Simulation summary

compound  space group  system  functional  remark  result
Ca2Y3S6  C2/m  neutral Xe interstitial, 33-atom cell  HISS  -  density of states within about 0.4 eV of the Fermi level 0.201 states/eV per atom
Cu6Ru6Nb3Ir  P3m1  -  DFT-PBEsol  -  density of states within about 0.4 eV of the Fermi level 0.670 states/eV per atom; energy of mixing from Cu3Ru3Ir2 and Cu3Ru3Nb2 in the P-3m1 structure 19.72 meV/atom
CaMg8Rh4  I4/mmm  palladium at the rhodium position, 6.25% Pd-doped  DFT-HSE06  doubtful: the average over energy may be far from the value at the Fermi level itself, and can even change the other way  density of states within about 0.4 eV of the Fermi level 0.325 states/eV per atom
CaLaCo4  F-43m  strontium at the calcium position, 1-in-4 replacement  DFT-PBEsol  -  density of states within about 0.4 eV of the Fermi level 1.362 states/eV per atom; spin polarisation near the Fermi level -53.29 %; net spin moment of the cell 12.38 μB; largest spin moment on one atom 0.928 μB